DFT results

Calculations on RaAu2F12 (P-4m2) with r2SCAN+rVV10 (remark: elastically unstable) yield a ρ of 5.41 g/cm^3. Calculations on BiGaAl2O6 (C2/c) with DFT (r2SCAN) yield a ρ of 5.66 g/cm^3. Calculations on Ge2SeS3 (Cm) with r2SCAN+rVV10 yield a ρ of 3.32 g/cm^3. With r2SCAN+U, we obtain for La2FeAlO6 (R-3) a ρ of 6.55 g/cm^3. With DFT (r2SCAN), we obtain for SrIn4 (C2/m) a ρ of 6.38 g/cm^3. With DFT (r2SCAN), we obtain for Fe2CoAl (P4mm) a ρ of 6.95 g/cm^3. Calculations on GaTa4Te4S4 (F-43m) with r2SCAN+rVV10 yield a ρ of 7.49 g/cm^3. With DFT (r2SCAN), we obtain for Y3AsO6 (Cmc21) a ρ of 5.13 g/cm^3. Calculations on TiRhPtCu (F-43m) with DFT (r2SCAN) yield a ρ of 12.2 g/cm^3. With DFT (r2SCAN), we obtain for Ba2Sn3Ge (Pmm2) a ρ of 5.64 g/cm^3. Calculations on NpB2C (R-3m) with DFT (r2SCAN) yield a ρ of 9.88 g/cm^3. With DFT (r2SCAN), we obtain for Sc6CoSn2 (P-62m) a ρ of 4.76 g/cm^3. Calculations on LaIrO4 (P2_1/c) with DFT (r2SCAN) yield a ρ of 8.24 g/cm^3. Calculations on Sc4O4Se3 (Amm2) with DFT (r2SCAN) yield a ρ of 4.75 g/cm^3. Calculations on CuPt3O6 (Cmmm) with DFT (r2SCAN) (remark: elastically unstable) yield a ρ of 11.1 g/cm^3. Calculations on Pb(XeF2)3(AsF6)2 (C2/m) with r2SCAN+rVV10 yield a ρ of 4.65 g/cm^3. Calculations on CdZnSe2 (Pnma) with r2SCAN+rVV10 yield a ρ of 5.74 g/cm^3. Calculations on Sc3VC4 (Immm) with DFT (r2SCAN) yield a ρ of 4.16 g/cm^3. With r2SCAN+rVV10, we obtain for LiY(BH4)4 (P-42m) a ρ of 1.24 g/cm^3. Calculations on PuPd2Si2 (I4/mmm) with DFT (r2SCAN) yield a ρ of 9.87 g/cm^3. With DFT (r2SCAN), we obtain for BaSr2Ca9 (P4/mmm) a ρ of 1.98 g/cm^3. With DFT (r2SCAN), we obtain for NiPt5 (Cmmm) (remark: elastically unstable) a ρ of 19.2 g/cm^3. Calculations on V2Co3Pt4 (C2/m) with DFT (r2SCAN) yield a ρ of 14.6 g/cm^3. Calculations on AuSb2As (Pmm2) with DFT (r2SCAN) yield a ρ of 8.92 g/cm^3. With DFT (r2SCAN), we obtain for LaCuZn2 (F-43m) (remark: elastically unstable) a ρ of 7.18 g/cm^3. Calculations on La2Ni4PdSb3 (P-4m2) with DFT (r2SCAN) yield a ρ of 8.42 g/cm^3. With r2SCAN+rVV10, we obtain for Bi3AsS6 (Cmc2_1) a ρ of 5.82 g/cm^3. With DFT (r2SCAN), we obtain for Ca8Zn2In (Imm2) a ρ of 2.64 g/cm^3. With r2SCAN+rVV10, we obtain for RbPaCl6 (R-3m) a ρ of 3.54 g/cm^3. With DFT (r2SCAN), we obtain for DyNiAl (P-62m) a ρ of 7.72 g/cm^3. Calculations on Sr2Mg3AgSn4 (P-4m2) with DFT (r2SCAN) yield a ρ of 5.05 g/cm^3. Calculations on C26H36N2O4 (P-1) with r2SCAN+rVV10 yield a ρ of 1.32 g/cm^3.